Calculated properties

Calculations on CHCHCHC adsorbate on the silicon-terminated (111) face of TiSi2 in the C54 structure with r2SCAN+rVV10//rev-vdW-DF2 (remark: the same calculation in rev-vdW-DF2 missed its lab check; the surface itself rearranges) yield an E_form using CH4 gas and H2 gas as references of 5.27 eV.

Calculations on gaseous nacnac (name: the neutral radical of the N,N'-dimethyl-2,4-pentanediiminato ligand) with ωB97M-V//ωB97X-D3(BJ) (remark: not checked against measurements) yield an ionization energy without geometry relaxation of 7.70 eV, an adiabatic ionization energy (rearranged cation) of 4.39 eV, a vertical electron affinity of 1.29 eV and a vertical detachment energy (VDE) of the anion of 1.88 eV.

Calculations on wurtzite-structure AlN (fully relaxed cell) with DFT-LDA yield a κ⊥ (static, perpendicular to c, fixed strain) of 8.05 and a κ33 (static, fixed strain) of 9.53.

With ωB97M-V without VV10//ωB97X-D3(BJ), we obtain for gaseous Nb(NtBu)(OH) (name: (tert-butylimido)(hydroxo)niobium) (remark: not checked against measurements; a ground state's spin is unsure) an isotropic static electronic polarizability of 19.3 Å3.

Calculations on the gas-phase dissociative ionization e⁻ + BCl3(OH2) → BCl2(OH2)⁺ + Cl + 2 e⁻ with B2GP-PLYP-D3(BJ)//ωB97X-D3(BJ) (remark: not checked against measurements) yield a thermodynamic threshold (T = 0 K) of 10.52 eV.

Calculations on a freestanding 1.1 nm thick membrane with (100) surface orientation, made of CoSi (cobalt monosilicide) (space group P2_13, no. 198) (20 atomic planes, top and bottom both Co/Si-terminated, each 0.87 Å from the next Co/Si layer inward as cut, ordered overlayer of 5.2 H adatoms per nm² on the upper surface) with RPBE on rescaled r2SCAN geometries (remark: functionals differ widely on its moments) yield a Fermi-level DOS normalized per conductor atom of 0.681 states/(eV atom).

Calculations on iPrOH adsorbed on bare monoclinic WO3(001) (molecular adsorption, coverage 0.92 nm⁻²) with ωB97M-V//r2SCAN+rVV10 (remark: distant slab atoms move, so it may depend on the cell's size) yield a binding energy to the surface (negative if bound) of -1.51 eV.

With RPBE-D3//r2SCAN+rVV10, we obtain for InCl3 adsorbed on hydroxylated anatase TiO2(001), with 4.7 terminal OH per nm² (coverage 0.78 per nm², intact) (remark: not checked against measurements; the real surface's reconstruction is left out; counts from the monomer, though the vapour can be largely dimers) a binding energy to the surface (negative if bound) of -1.46 eV.

With scalar-relativistic MP2, we obtain for the barium–osmium neutral-atom pair in isolation (lowest-energy electronic solution found, vs. two non-interacting atoms) (remark: not checked against measurements) an interaction potential at an internuclear distance of 1.1 Å of 205.7 eV.

Calculations on the point defect Y_Si in quartz (silicon dioxide) (space group P3_221, no. 154) (charge +1, spin 1, about C1 symmetry, nucleus: O with 1 Si at 1.67 Å and 1 Y at 2.38 Å, 2.84 Å from the atom with the most spin) with DD-PBE0 on HSE06 geometries (remark: a lower, rearranged state exists) yield a ¹⁷O hyperfine coupling (Axx + Ayy + Azz)/3 of -30.6 MHz, an anisotropic part b of the ¹⁷O hyperfine interaction (A∥ = a_iso + 2b) of -68.1 MHz, a ¹⁷O quadrupole coupling constant of -15.3 MHz and a net spin within the atom's Voronoi cell of 0.917 electrons.

With scalar-relativistic r2SCAN, we obtain for the hydrogen–magnesium neutral-atom pair in isolation (different orbitals for different spins, lowest state found) a spin-squared expectation value ⟨S²⟩ at 0.6 Å of 0.76, a spin-squared expectation value ⟨S²⟩ at 0.7 Å of 0.76, a spin-squared expectation value ⟨S²⟩ at 0.8 Å of 0.76, a spin-squared expectation value ⟨S²⟩ at 0.9 Å of 0.75, a spin-squared expectation value ⟨S²⟩ at 1 Å of 0.75 and a spin-squared expectation value ⟨S²⟩ at 1.1 Å of 0.75.

Calculations on the aqueous cleavage of the Ge-Si bond of Ge(SiH3)(OH)2-SiH3 (a cluster model of SiGe) by water (helped by ethylenediamine) (3 further explicit waters, etchant at 1 mol/L, associative path) with ωB97M-V/SMD//B3LYP-D4 (remark: this method missed its lab check; in ωB97M-V/SMD it lies below a neighboring minimum, so is no barrier from that side) yield a Gibbs free energy difference ΔG at 25 °C of transition state 1 (Ge-O formation accompanied by H transfer) with respect to the sum of the isolated reactants of 39.7 kJ mol⁻¹.

Calculations on the point defect H_O in magnesium aluminum oxide spinel (Δμi = 0 for all elements, relative to the elemental phases) with rev-vdW-DF2 with HSE06 band edges (remark: not checked against measurements) yield a defect formation energy at mid-gap of 4.90 eV and a lowest-formation-energy charge state at midgap of 1 e.

Calculations on a H_i-C_B pair in hexagonal boron nitride (C_3v configuration in the 0 charge state, lattice constants fixed at measured values) with DFT (PBEsol) yield a H–C bond length at the defect of 1.104 Å.

With transition-state theory on optB88-vdW//r2SCAN+rVV10 (no better than guessing on published processes), we obtain for the initial uptake of bis(cyclopentadienyl)ruthenium after the inhibitor butanethiol (100 Pa; a layer with a one-molecule gap in each cell wherever it stays) on bare TiN(100) surface relative to an amorphous Si3N4 surface with NH2 and NH densities of 4.3 and 4.3 nm⁻² (10 Pa precursor partial pressure) (remark: r2SCAN+rVV10 missed its lab check on sticking probabilities; first steps on ideal surfaces, not a film's selectivity; one patch of a glass that a learned potential made; the limits are for a further step that takes 1 s or no time; the slab has a lower form; this approach missed its lab check on selectivity; uptake on TiN(100) may be too low) a lower limit of lg(r_TiN(100)/r_Si3N4) at 150 °C of -22.3, a lower limit of lg(r_TiN(100)/r_Si3N4) at 250 °C of -19.3, a lower limit of lg(r_TiN(100)/r_Si3N4) at 350 °C of -16.0, a log10 of the TiN(100)/Si3N4 uptake rate ratio, upper limit, at 150 °C of -19.6, a log10 of the TiN(100)/Si3N4 uptake rate ratio, upper limit, at 250 °C of -15.6 and a log10 of the TiN(100)/Si3N4 uptake rate ratio, upper limit, at 350 °C of -13.0.

Calculations on a Cl atom (bonded to W) of intact adsorbed WCl5 on clean RuAl(110) surface (surface coverage 1.00 nm⁻²) with r2SCAN ΔSCF on r2SCAN+rVV10 geometries (remark: its lab check passed, but had no case like this; at best metastable, as a reacted form is lower; a charge-transfer final state, so the main line may lie higher; may include a change of magnetic state) yield a Cl 2p3/2 BE (vs. EF, one-point calibration to experiment) of 197.38 eV.

Calculations on the point defect Ti_i in wurtzite gallium(III) nitride (space group P6_3mc, no. 186) (charge +1, spin 3/2, about C3v symmetry, nucleus: Ga with 4 N at 1.95 to 1.96 Å, 3.8 Å from the atom with the most spin, mean of 3 alike) with r2SCAN on HSE06 geometries (remark: the ground state is unsure; the isotropic part lacks core polarization; in a test radical the isotropic part was over 25% off the all-electron value) yield a Fermi contact term for ⁶⁹Ga of 25.2 MHz and a dipolar hyperfine coupling T(⁶⁹Ga) (A∥ = A_iso + 2T) of 0.66 MHz.

Calculations on the point defect W_i in ordered Hf0.5Zr0.5O2 (space group Pc, no. 7) (ordered alloy, lowest-energy configuration along the migration path) with HSE06 hybrid DFT (remark: a rival form or path lies close; not checked against measurements) yield a lowest principal elastic dipole moment at charge +2 and EF = Ev (positive sign: defect expands the lattice) of 14.4 eV, an intermediate principal value of the elastic dipole tensor (positive = expansive) for charge state +2, Fermi level at the VBM of 23.6 eV and a highest elastic dipole principal value for the defect with charge +2, Fermi level at the top of the valence band (expansion positive) of 28.0 eV.

Calculations on the reaction Si-OH + NH3 → Si-NH2 + H2O of one molecule with one Si-OH bond in Si36O75H6 model of amorphous SiO2 with a 1:6 OH-to-Si ratio (for cleavage of one typical Si–O bond of length 1.61 Å, Si center bound to 4 O, departing O bound to 1 H and 1 Si, Si–O–H angle 119°) with r2SCAN+rVV10 (remark: not checked against measurements; the glass is a bond-switching model) yield an energy of the pre-reaction complex relative to the gas-phase molecule and the bare glass of -0.44 eV.

Calculations on TiI4 adsorbed on the bare (110) facet of Mo (molecular adsorption, coverage 0.89 nm⁻²) with rev-vdW-DF2 (remark: the same calculation in r2SCAN+rVV10 missed its lab check; partly dissociated, with a bond stretched by over 18%; at best metastable, as a reacted form is lower in r2SCAN+rVV10) yield a binding energy to the surface (negative if bound) of -5.83 eV.

Calculations on the reaction [C5HF6O2]* + MoO2Cl2 → Cl* + [C5HF6O2]MoO2Cl at a full inhibitor layer of hexafluoroacetylacetone (enol) (bound by Hhfac + NH2* → C5HO2F6* + NH3; 1.7 per nm²) on a-Si3N4 with 4.3 NH2/nm² and 4.3 NH/nm² (simulation cell cross-section 1.16 nm²) with r2SCAN+rVV10 (remark: not checked against measurements; its edge-sharing tetrahedra may be unusually reactive; one patch of a glass that a learned potential made; the slab has a lower form) yield a ΔE‡ relative to the separated reactants of 1.33 eV, a reaction barrier from the adsorbed state of 1.81 eV, an E(adsorbed products) − E(separated reactants) of -0.07 eV and an E(separated products) − E(separated reactants) of 0.54 eV.

With rev-vdW-DF2 on r2SCAN+rVV10 geometries, we obtain for one Cr atom on free-standing monolayer 1H-MoS2 with one S vacancy in the upper face (remark: the same calculation in r2SCAN+rVV10 missed its lab check) an E_bind at the most favourable binding site, free-atom reference, positive when bound of 2.92 eV, a transition-state energy relative to the isolated atom, for passage through the sheet of 0.01 eV, a ΔE at the most stable site, relative to an adatom on the defect-free sheet of -1.54 eV and a transition-state energy of through-layer migration, adatom on the pristine layer as reference of 1.39 eV.

With RPBE at r2SCAN's lattice, we obtain for the point defect S_O in m-hafnia (charge 0, at a 3-fold site of O, C1 symmetry, atom: the defect's S, with 3 Hf and 5 O as neighbours) an Einstein frequency along the stiffest axis (all other atoms fixed) of 507 cm-1.

Calculations on atomic nitrogen adsorbed as a layer on Al-terminated Al3Ti(110) (cell cross-section 1.4 nm^2) with rev-vdW-DF2 (remark: lies above a mixture of thinner and denser layers in rev-vdW-DF2) yield a WF at 2.1 per nm² of 4.24 eV and a WF at 4.3 per nm² of 4.28 eV.